Simulation summary

With r2SCAN+rVV10 on rev-vdW-DF2 geometries, we obtain for an ordered monolayer of the aminosilane C14H16F17NSi (O-H* + R-SiMe2(NMe2) → O-SiMe2R* + HNMe2, R = 1H,1H,2H,2H-perfluorodecyl) on hexagonal 4H-SiC(0001) with one OH per top-layer Si (remark: not checked against measurements; on the hexagonally stacked one of this polytype's two terraces; a small difference, which magnifies errors; at one density or more, the reference surface relaxed to a lower form) a reaction energy per added molecule (on going from 2.04 to 2.44 per nm², negative if favourable) of 0.0 eV and a reaction energy per added molecule (on going from 2.44 to 3.05 per nm², negative if favourable) of -1.1 eV.

Calculations on an ordered monolayer of the phosphonic acid C4H11O3P (R-PO(OH)2 → RPO3* + H2, R = butyl) on Al(111) (clean surface) with optB88-vdW on rev-vdW-DF2 geometries (remark: not checked against measurements; a thicker slab binds a little more weakly; a small difference, which magnifies errors; at one density or more, the molecules pull a cation off the surface, and may etch it) yield a reaction energy per added molecule (on going from 4.15 to 4.84 per nm², negative if favourable) of -10.3 eV.